At the HSE06 on r2SCAN geometries level, an O atom (bonded to 4 Ga; to 3 Ga without the defect; 3.72 Å from the defect) at an O vacancy (charge +2; the missing O was bonded to 3 Ga; nearest metals Ga at 2.3 Å, Ga at 2.3 Å, Ga at 2.9 Å, Ga at 3.0 Å and Zn at 3.3 Å) in a-Ga-Zn-O (cation ratio Ga:Zn = 5:1) (remark: such values missed their lab check; a learned potential made the glass; includes a lasting rearrangement of the glass) shows a ¹⁷O QCC (C_Q) of -2.96 MHz.

According to LAK on r2SCAN geometries, an In atom (bonded to 5 O; 3.09 Å from the defect) at interstitial H (charge +1; as a hydroxyl; nearest metals In at 2.5 Å, Ga at 2.7 Å, In at 2.7 Å, In at 2.8 Å and Ga at 2.9 Å) in a-In-Ga-O (cation ratio In:Ga = 1:1) (remark: such values missed their lab check, which had only other elements; a learned potential made the glass) has a C_Q(¹¹⁵In) of 160 MHz.

According to DFT-r2SCAN, zirconium-site gallium complexed with zirconium-site germanium in baddeleyite (zirconia) (defect charge of -1) (remark: such values missed their lab check) has an initial-state O 1s BE shift vs. pristine bulk (one atom, 7.0 Å from defect center) of -0.26 eV.

According to DFT-r2SCAN, V_Ga near the interface of SiO2 with the (1-100) face of GaN (3.4 Å inside the GaN layer from interface no. 2, 4-fold N coordination) (remark: one site in one model; the same calculation in HSE06 missed its lab check) has a trap energy ET − EV for the 0/-1 transition, with respect to the GaN valence band of 1.06 eV, a trap energy ET − EV for the -1/-2 transition, with respect to the GaN valence band of 1.46 eV and a trap energy ET − EV for the -2/-3 transition, with respect to the GaN valence band of 2.03 eV.

According to DFT-r2SCAN, an O atom (bonded to 2 In and 1 Ga; 2.97 Å from the defect) at an O vacancy (charge 0; the missing O was bonded to 1 In and 2 Ga; nearest metals In at 1.6 Å, Ga at 1.7 Å, Ga at 2.2 Å, Zn at 3.4 Å and Zn at 3.5 Å) in amorphous In-Ga-Zn oxide (In:Ga:Zn = 2:1:1) (remark: such values missed their lab check; a learned potential made the glass) has a ¹⁷O QCC (C_Q) of 5.01 MHz and a ηQ of 0.14.

According to ωB97M-V/SMD//B3LYP-D4, the second intermediate along the reaction coordinate for Si–O cleavage by HF2⁻ in water (SiO2 modeled as a Si(OH)2F-OSiH3 cluster) (2 further explicit waters, etchant at 1 mol/L, associative path; at this point: adduct) has a Wiberg bond index of the Si–O bond to the leaving group of 0.35, an IAO atomic charge at the Si centre of 1.96 e and a leaving O atom charge (IAO) of -0.88 e.

According to DFT-r2SCAN, a Zn atom (bonded to 3 O and 1 H; to 4 O without the defect; 1.69 Å from the defect) at an O vacancy with one H 2.1 Å away (charge -1; as H on metal; the missing O was bonded to 1 Ga and 3 Zn; the metals nearest to the vacant site are Ga at 1.5 Å, Zn at 1.7 Å, Zn at 1.8 Å, Zn at 2.0 Å and Zn at 3.3 Å) in a-InGaZnO (In:Ga:Zn = 1:1:2) (remark: not checked against measurements; a learned potential made the glass; it may ionize in a larger cell; metals trap two of the electrons, and in HSE06 such forms are almost never as stable as charge +1; without the cell's charged background, about 0.2 eV higher per unit of positive charge; with the core hole its sign may differ) has an initial-state Zn 1s core-level shift (CLS) from the mean Zn binding energy in the defect-free film of 0.56 eV and an initial-state Zn 1s core-level binding energy shift relative to the same atom in the defect-free structure of 0.72 eV.

At the r2SCAN on HSE06 geometries level, oxygen-site carbon complexed with aluminum-site gallium in alpha-alumina (charge +1, spin 1/2, about C1 symmetry, nucleus: Al with 6 O at 1.81 to 2.00 Å, 2.93 Å from the atom with the most spin) (remark: this charge is never the stable one; the isotropic part lacks core polarization) shows an isotropic hyperfine parameter a for ²⁷Al of 14.5 MHz and a b(²⁷Al) = (A∥ − A_iso)/2 of 1.68 MHz.